[harmonic transition-state theory on optB88-vdW//rev-vdW-DF2] reaction Al(N(CH3)2)(Cp)* → Al(N(CH3)2)* + (Cp)* on Al/Cu-terminated η2-CuAl(001) (axes b < c < a) (remark: the same calculation in rev-vdW-DF2 missed its lab check on barriers): log10 of the rate constant of the forward reaction in s⁻¹ at 200 °C = 6.7, log10 of the rate constant of the forward reaction in s⁻¹ at 300 °C = 7.7, log10 of the rate constant of the forward reaction in s⁻¹ at 400 °C = 8.4, log10 of the reverse rate coefficient in s⁻¹ per surface site at 300 °C, for unit coverages of the reacting species = 6.5